Computed values

1. monoclinic hafnium oxide (P2₁/c), aluminum replacing hafnium adjacent to the oxygen vacancy, charge +2, spin 1/2, on the O site with 3 Hf at a mean 2.08 Å, about C1 symmetry, nucleus: O with 1 Al at 1.85 Å and 2 Hf at 2.08 to 2.18 Å, 2.39 Å from the atom with the most spin: HSE p-orbital spin population in the atom's PAW sphere 0.100 electrons
2. corundum (alumina), arsenic replacing aluminum, charge -3, spin 1/2, about C1 symmetry, nucleus: O with 3 Al at 1.77 to 1.91 Å and 1 As at 2.01 Å, 2.01 Å from the atom with the most spin: HSE (remark: this charge is never the stable one) p-orbital spin population in the atom's PAW sphere 0.029 electrons
3. β-silicon nitride (P6₃/m), aluminum replacing silicon adjacent to carbon replacing silicon, charge 0, spin 1/2, about C1 symmetry, nucleus: N with 3 Si at 1.74 to 1.75 Å, 2.82 Å from the atom with the most spin: HSE p-orbital spin population in the atom's PAW sphere 0.037 electrons
4. α-quartz SiO2 (P3221), Au on Si's site, charge -2, spin 1/2, about C1 symmetry, nucleus: O with 1 Si at 1.57 Å and 1 Au at 1.97 Å, 1.97 Å from the atom with the most spin, the higher in isotropic coupling's size of 2 such: HSE p-orbital spin population in the atom's PAW sphere 0.038 electrons
5. wurtzite GaN (P63mc), interstitial Ti, charge +1, spin 3/2, about C3v symmetry, nucleus: N with 4 Ga at 1.92 to 2.05 Å and 1 Ti at 2.18 Å, 2.18 Å from the atom with the most spin, mean of 3 alike: HSE (remark: the ground state is unsure) p-orbital spin population in the atom's PAW sphere 0.060 electrons